{"formula": "HfTaSi", "sg": "P4/nmm, No. 129", "xc": "DFT-r2SCAN", "resistivity times mean free path, ρλ (along c) [10⁻¹⁶ Ω m²]": 29.16}